Computed values

Calculations on CuSbS3 [#14] with r2SCAN+rVV10 yield a calculated Kane energy of the transition across the least direct gap of 0.31 eV.